{"compound": "C14H6CuN7", "space_group": "C2221", "method": "r2SCAN+rVV10", "electric field gradient V_zz at Cu [×10²¹ V/m²]": -0.85, "Cu quadrupolar asymmetry parameter η_Q": 0.68, "magnitude of the Cu quadrupole coupling constant [MHz]": 4.50, "Cu NQR frequency ν_NQR (highest line) [MHz]": 2.42}
{"compound": "ZrTi4Ni", "space_group": "P4/mmm", "method": "r2SCAN", "electric field gradient V_zz at Zr [×10²¹ V/m²]": -7.07, "Zr quadrupolar asymmetry parameter η_Q": 0.00, "magnitude of the Zr quadrupole coupling constant [MHz]": 30.1, "Zr NQR frequency ν_NQR (highest line) [MHz]": 9.03, "electric field gradient V_zz at Ni [×10²¹ V/m²]": -2.78, "Ni quadrupolar asymmetry parameter η_Q": 0.00}
{"compound": "Cs3Pa3US8", "space_group": "R-3m", "method": "r2SCAN+rVV10", "electric field gradient V_zz at Cs [×10²¹ V/m²]": -14.1, "Cs quadrupolar asymmetry parameter η_Q": 0.58, "magnitude of the Cs quadrupole coupling constant [MHz]": 1.17, "Cs NQR frequency ν_NQR (highest line) [MHz]": 0.241}
{"compound": "HfCu4Zn8", "space_group": "I4/mmm", "method": "r2SCAN", "electric field gradient V_zz at Hf [×10²¹ V/m²]": 7.66, "Hf quadrupolar asymmetry parameter η_Q": 0.00, "magnitude of the Hf quadrupole coupling constant [MHz]": 624, "Hf NQR frequency ν_NQR (highest line) [MHz]": 134, "electric field gradient V_zz at Cu [×10²¹ V/m²]": 1.75, "Cu quadrupolar asymmetry parameter η_Q": 1}
{"compound": "RuPdZnGa", "space_group": "Pmmm", "method": "r2SCAN", "electric field gradient V_zz at Ru [×10²¹ V/m²]": 2.75, "Ru quadrupolar asymmetry parameter η_Q": 0.98, "magnitude of the Ru quadrupole coupling constant [MHz]": 30.6, "Ru NQR frequency ν_NQR (highest line) [MHz]": 8.13, "electric field gradient V_zz at Pd [×10²¹ V/m²]": 5.05, "Pd quadrupolar asymmetry parameter η_Q": 0.81}
{"compound": "Sm2SCl4", "space_group": "C2/c", "method": "r2SCAN", "electric field gradient V_zz at S [×10²¹ V/m²]": 1.79, "S quadrupolar asymmetry parameter η_Q": 0.49, "magnitude of the S quadrupole coupling constant [MHz]": 3.01, "S NQR frequency ν_NQR (highest line) [MHz]": 1.56}
{"compound": "NiRh2Ir3", "space_group": "C2/c", "method": "r2SCAN", "electric field gradient V_zz at Ni [×10²¹ V/m²]": 1.02, "Ni quadrupolar asymmetry parameter η_Q": 0.29, "magnitude of the Ni quadrupole coupling constant [MHz]": 4.00, "Ni NQR frequency ν_NQR (highest line) [MHz]": 2.03, "electric field gradient V_zz at Rh [×10²¹ V/m²]": 1.10, "Rh quadrupolar asymmetry parameter η_Q": 0.34}
{"compound": "Nb2Co2InBi", "space_group": "I-42d", "method": "r2SCAN", "electric field gradient V_zz at Nb [×10²¹ V/m²]": -3.08, "Nb quadrupolar asymmetry parameter η_Q": 0.98, "magnitude of the Nb quadrupole coupling constant [MHz]": 23.8, "Nb NQR frequency ν_NQR (highest line) [MHz]": 3.64, "electric field gradient V_zz at Co [×10²¹ V/m²]": 2.57, "Co quadrupolar asymmetry parameter η_Q": 0.93}
{"compound": "C26H32F2S2", "space_group": "P-1", "method": "r2SCAN+rVV10", "electric field gradient V_zz at S [×10²¹ V/m²]": 16.6, "S quadrupolar asymmetry parameter η_Q": 0.59, "magnitude of the S quadrupole coupling constant [MHz]": 27.8, "S NQR frequency ν_NQR (highest line) [MHz]": 14.7, "electric field gradient V_zz at F [×10²¹ V/m²]": 27.4, "F quadrupolar asymmetry parameter η_Q": 0.17}
{"compound": "LaPd4Bi", "space_group": "F-43m", "method": "r2SCAN", "electric field gradient V_zz at La [×10²¹ V/m²]": 0.00, "electric field gradient V_zz at Pd [×10²¹ V/m²]": -10.9, "Pd quadrupolar asymmetry parameter η_Q": 0.00, "magnitude of the Pd quadrupole coupling constant [MHz]": 174, "Pd NQR frequency ν_NQR (highest line) [MHz]": 52.2, "electric field gradient V_zz at Bi [×10²¹ V/m²]": 0.00}
{"compound": "ThRh4B4", "space_group": "P42/nmc", "method": "r2SCAN", "electric field gradient V_zz at Th [×10²¹ V/m²]": -19.0, "Th quadrupolar asymmetry parameter η_Q": 0.00, "magnitude of the Th quadrupole coupling constant [MHz]": 1427, "Th NQR frequency ν_NQR (highest line) [MHz]": 428, "electric field gradient V_zz at Rh [×10²¹ V/m²]": -3.55, "Rh quadrupolar asymmetry parameter η_Q": 0.18}
{"compound": "NiRhPd", "space_group": "I4mm", "method": "r2SCAN", "electric field gradient V_zz at Ni [×10²¹ V/m²]": -0.56, "Ni quadrupolar asymmetry parameter η_Q": 0.00, "magnitude of the Ni quadrupole coupling constant [MHz]": 2.20, "Ni NQR frequency ν_NQR (highest line) [MHz]": 1.10, "electric field gradient V_zz at Rh [×10²¹ V/m²]": -0.56, "Rh quadrupolar asymmetry parameter η_Q": 0.00}
{"compound": "ZrTi2Co", "space_group": "Pnma", "method": "r2SCAN", "electric field gradient V_zz at Zr [×10²¹ V/m²]": -5.81, "Zr quadrupolar asymmetry parameter η_Q": 0.34, "magnitude of the Zr quadrupole coupling constant [MHz]": 24.7, "Zr NQR frequency ν_NQR (highest line) [MHz]": 7.26, "electric field gradient V_zz at Ti [×10²¹ V/m²]": 5.49, "Ti quadrupolar asymmetry parameter η_Q": 0.61}
{"compound": "Sr2Cu", "space_group": "Pnma", "method": "r2SCAN+rVV10", "electric field gradient V_zz at Cu [×10²¹ V/m²]": 3.64, "Cu quadrupolar asymmetry parameter η_Q": 0.83, "magnitude of the Cu quadrupole coupling constant [MHz]": 19.3, "Cu NQR frequency ν_NQR (highest line) [MHz]": 10.7}
{"compound": "Cs2TlVOF5", "space_group": "I4mm", "method": "r2SCAN+U", "electric field gradient V_zz at Cs [×10²¹ V/m²]": -1.04, "Cs quadrupolar asymmetry parameter η_Q": 0.49, "magnitude of the Cs quadrupole coupling constant [MHz]": 0.086, "Cs NQR frequency ν_NQR (highest line) [MHz]": 0.018, "electric field gradient V_zz at Tl [×10²¹ V/m²]": -4.06, "Tl quadrupolar asymmetry parameter η_Q": 0.00}
{"compound": "Fe3SnGe", "space_group": "R-3m", "method": "r2SCAN", "electric field gradient V_zz at Fe [×10²¹ V/m²]": -5.83, "Fe quadrupolar asymmetry parameter η_Q": 0.29, "electric field gradient V_zz at Sn [×10²¹ V/m²]": -18.9, "Sn quadrupolar asymmetry parameter η_Q": 0.00, "electric field gradient V_zz at Ge [×10²¹ V/m²]": 7.53, "Ge quadrupolar asymmetry parameter η_Q": 0.00}
{"compound": "CaMgZn", "space_group": "Cmcm", "method": "r2SCAN", "electric field gradient V_zz at Ca [×10²¹ V/m²]": 1.08, "Ca quadrupolar asymmetry parameter η_Q": 0.51, "magnitude of the Ca quadrupole coupling constant [MHz]": 1.07, "Ca NQR frequency ν_NQR (highest line) [MHz]": 0.222, "electric field gradient V_zz at Mg [×10²¹ V/m²]": 1.18, "Mg quadrupolar asymmetry parameter η_Q": 0.11}
{"compound": "RhRuTaO6", "space_group": "P42nm", "method": "r2SCAN", "electric field gradient V_zz at Ta [×10²¹ V/m²]": -5.78, "Ta quadrupolar asymmetry parameter η_Q": 0.81, "magnitude of the Ta quadrupole coupling constant [MHz]": 443, "Ta NQR frequency ν_NQR (highest line) [MHz]": 88.3}
{"compound": "AgPtF5", "space_group": "C2/c", "method": "r2SCAN", "electric field gradient V_zz at Ag [×10²¹ V/m²]": -2.10, "Ag quadrupolar asymmetry parameter η_Q": 0.20}
{"compound": "Li6MgBr2Cl6", "space_group": "Fm-3m", "method": "r2SCAN", "electric field gradient V_zz at Li [×10²¹ V/m²]": 0.00, "electric field gradient V_zz at Mg [×10²¹ V/m²]": 0.00, "electric field gradient V_zz at Br [×10²¹ V/m²]": 0.00, "electric field gradient V_zz at Cl [×10²¹ V/m²]": 0.53, "Cl quadrupolar asymmetry parameter η_Q": 0.00, "magnitude of the Cl quadrupole coupling constant [MHz]": 1.04}
{"compound": "Tl2UPu2S6", "space_group": "C2/m", "method": "r2SCAN+rVV10", "electric field gradient V_zz at Tl [×10²¹ V/m²]": -6.08, "Tl quadrupolar asymmetry parameter η_Q": 0.10}
{"compound": "Sr(BrO3)2", "space_group": "Cc", "method": "r2SCAN", "electric field gradient V_zz at Sr [×10²¹ V/m²]": -4.84, "Sr quadrupolar asymmetry parameter η_Q": 0.90, "magnitude of the Sr quadrupole coupling constant [MHz]": 35.7, "Sr NQR frequency ν_NQR (highest line) [MHz]": 5.54}
{"compound": "LaAu2Zn4", "space_group": "Cmmm", "method": "r2SCAN", "electric field gradient V_zz at La [×10²¹ V/m²]": 8.51, "La quadrupolar asymmetry parameter η_Q": 0.24, "magnitude of the La quadrupole coupling constant [MHz]": 42.4, "La NQR frequency ν_NQR (highest line) [MHz]": 9.03}
{"compound": "La3Ga4Al2", "space_group": "C2/m", "method": "r2SCAN", "electric field gradient V_zz at Al [×10²¹ V/m²]": 0.33, "Al quadrupolar asymmetry parameter η_Q": 0.41, "magnitude of the Al quadrupole coupling constant [MHz]": 1.18, "Al NQR frequency ν_NQR (highest line) [MHz]": 0.345}